Calculations on CH2CHCHC on Pt(111) with rev-vdW-DF2 yield a shortest C–Pt bond length between adsorbate and surface of 1.96 angstrom, a d_max(C-C) within the adsorbate of 1.47 angstrom and a max. C-H bond length (adsorbate) of 1.10 angstrom.